Task: estimate the DFT (r2SCAN) result for the (111) face of Sc$_{6}$Mg$_{2}$O (space group Fm$\bar{3}$m, no. 225) (15.6 Å film).
Answer: average nearest-neighbor distance 2.437 Å, height difference between the highest and lowest nuclei in the film 13.13 Å and minimum atomic pair distance r$_{min}$ 2.185 Å